Calculated properties

According to rev-vdW-DF2//r2SCAN+rVV10, the reaction Ge-O-H* + InMe3 → Ge-O-InMe2* + CH4 (next cycle's ligand exchange; following O-H* + GeCl4 → O-GeCl3* + HCl and then O-GeCl3* + H2O → O-GeCl2(OH)* + HCl and then O-GeCl2(OH)* + H2O → O-GeCl(OH)2* + HCl and then O-GeCl(OH)2* + H2O → O-Ge(OH)3* + HCl; the grafted Ge is bonded to one O of the surface) on α-cristobalite SiO2(101) surface with 4.9 single silanol groups/nm² (simulation cell of area 1.63 nm²) (remark: not checked against measurements) has an adsorption energy before reaction (negative if bound) of -0.75 eV, a reaction energy (from the separated reactants to the separated products) of -1.56 eV, a reaction energy (from the separated reactants to the separated products, at the best site found) of -1.74 eV, a reaction energy (from the separated reactants to the adsorbed products, before desorption) of -1.67 eV and a desorption energy of the gaseous product of 0.12 eV.